Computed values

Formula & Symmetry & Theory & Static k value \\
\hline
K$_3$Co$_2$F$_7$ & C2 & r2SCAN+U and HSE06 & 6.8 \\
C4H8Cl2GeO2 & C2/c & r2SCAN and r2SCAN+rVV10 & 5.7 \\